compound, space group, case, functional, remark, surface energy γ [J/m²]
HfZrMoZn (110), P4mm, 9.5 Å slab, MACE-MPA-0 (machine-learned potential), -, 1.81
Rh4PdAl5, P4/mmm, "(110) surface, 6.3 Å film", SG4, doubtful: it includes the strain energy of another functional's geometry, 2.10
YZrP2 (10-10), R-3m, 6.6 Å slab, rMS-RPBEl, doubtful: it includes the strain energy of another functional's geometry, 1.82
Rh2Si (100), Pnma, 8.0 Å slab, r2SCAN, -, 2.33
Nb3Au2, I4/mmm, "(110) surface, 9.5 Å film", vdW-DF2, doubtful: it includes the strain energy of another functional's geometry, 1.23
InNiO3 (100), Pnma, 10.6 Å slab, HSE06, doubtful: it includes the strain energy of another functional's geometry, 1.21
NiAs-type BaO, P63/mmc, "(10-10) surface, 13.0 Å film", PBEsol, -, 0.65
Cu2Si (10-10), P-62m, 4.0 Å slab, LDA, doubtful: it includes the strain energy of another functional's geometry, 1.48
Ni3Al, Pmmn, "(100) surface, 8.1 Å film", r2SCAN+rVV10, -, 2.38
InGa4PAs4 (010), Imm2, 4.0 Å slab, PBEsol+D3, doubtful: it includes the strain energy of another functional's geometry, 0.73
nickel diphosphate (110), C2/m, 9.9 Å slab, vdW-DF-cx, not the ground state; doubtful: it includes the strain energy of another functional's geometry, 0.78
Mg3AuAg2, P4/mmm, "(110) surface, 9.3 Å film", PET-OMAD-S (machine-learned potential), -, 0.89
ZnSeF, C2, "(100) surface, 6.8 Å film", HSEsol, doubtful: it includes the strain energy of another functional's geometry, 0.13
V2Pd5 (110), C2/c, 8.7 Å slab, MEAM (force field), -, 2.09
W5Mo (110), P4/mmm, 4.5 Å slab, r2SCAN+SOC, -, 3.30
ScNi (110), Pm-3m, 13.3 Å slab, LDA, -, 1.54
CsZnI3, C2/m, "(110) surface, 8.2 Å film", WC, doubtful: it includes the strain energy of another functional's geometry, 0.06
Hf2PdAu3 (110), P4mm, 7.4 Å slab, PBEsol, -, 1.56
LaY5Bi6 (010), C2/m, 6.7 Å slab, HSE06, doubtful: it includes the strain energy of another functional's geometry, 1.10
PdAu2Cu2Zn2, C2/m, "(001) surface, 6.3 Å film", HSE06, doubtful: it includes the strain energy of another functional's geometry, 1.29
In3GaAs2Sb2 (100), C2/m, 20.1 Å slab, PBEsol, -, 0.66
Ca2Pd2Ga (010), C2/c, 5.6 Å slab, HSE06, doubtful: it includes the strain energy of another functional's geometry, 0.99
Ta3W2Mo (010), Cmmm, 6.8 Å slab, HSE06, doubtful: it includes the strain energy of another functional's geometry, 3.21
HfZrSn, P4/nmm, "(100) surface, 4.1 Å film", r2SCAN, -, 1.73
PbCd3S4, Cm, "(010) surface, 4.2 Å film", HSE06, -, 0.24
In2Ga3P4As, Cm, "(010) surface, 4.0 Å film", MS-PBEl, doubtful: it includes the strain energy of another functional's geometry, 0.46
Zr2ZnAl (100), I4/mmm, 10.7 Å slab, HISS, doubtful: it includes the strain energy of another functional's geometry, 1.76
SnSi6C (010), Cm, 5.5 Å slab, TPSS, doubtful: it includes the strain energy of another functional's geometry, 0.95
Mg2YAu2, I4/mmm, "(100) surface, 8.1 Å film", TM, doubtful: it includes the strain energy of another functional's geometry, 1.17
Ti4MoCo3, P4/mmm, "(110) surface, 10.7 Å film", HSE12, doubtful: it includes the strain energy of another functional's geometry, 2.08
MoCoGa (110), F-43m, 11.8 Å slab, mBEEF, doubtful: it includes the strain energy of another functional's geometry, 2.65
SrNiGe2, R-3m, "(11-20) surface, 4.0 Å film", r2SCAN, -, 0.94